an isolated neutral Co–Cu atom pair (μ < 0 if Cu is δ−, lowest-energy electronic solution found) was studied in scalar-relativistic r2SCAN, where its electric dipole moment at an internuclear distance of 2 Å equals -0.81 D.